Simulation summary

We ran DD-PBE0 on HSE06 geometries on a Mg vacancy in rock-salt magnesia (charge -1, spin 1/2, about C4v symmetry, nucleus: Mg with 6 O at 2.02 to 2.15 Å, 2.15 Å from the atom with the most spin, mean of 4 alike) (remark: HSE06, which gave the structure, may spread the hole too far) and found that its quadrupole coupling eQVzz/h of ²⁵Mg is 4.33 MHz and its net spin on the atom (in its Voronoi cell) is -0.005 electrons.